[HISS] HgCd3SeTe3 (space group Cm): theoretical band gap = 1.19 eV